Calculated properties

At the ωB97M-V/SMD//B3LYP-D4 level, the aqueous cleavage of the Si-Ge bond of SiH(GeH3)2-GeH3 (a cluster model of SiGe) by OH⁻ with N(CH3)4⁺ (3 further explicit waters, etchant at 1 mol/L, its parts already together, associative path) (remark: this method missed its lab check; no saddle was found, so a constrained structure stands in for it) shows an electronic energy of the second transition state relative to the separated reactants (Si-Ge breaks) of -27.9 kJ/mol.

According to ωB97M-V/SMD//B3LYP-D4, aqueous W-O scission with F⁻ as the etching species (WO2(OH)-OWO2OH cluster for WO3) (3 additional explicit water molecules, 1 M etchant, pathway in which the metal first binds the incoming group) (remark: this method missed its lab check; no saddle was found, so a constrained structure stands in for it; includes the metal's uptake of water; the metal may hold too few waters; forms with a further bridge, which can be much lower, were left out) has an electronic energy of the second transition state relative to the separated reactants (W-O breaks) of -129.6 kJ/mol.

According to ωB97M-V/SMD//B3LYP-D4, Sn-O scission by H3PO4(aq) in Sn(CH3)2(OH)-OSn(OH)2CH3 (Sn-oxo resist cluster model) (3 additional explicit water molecules, 1 M etchant, pathway in which the metal first binds the incoming group) (remark: this method missed its lab check; no saddle was found, so a constrained structure stands in for it; includes the metal's uptake of water; the metal may hold too few waters; forms with a further bridge, which can be much lower, were left out) has an electronic energy of the second transition state relative to the separated reactants (Sn-O breaks) of -96.7 kJ/mol.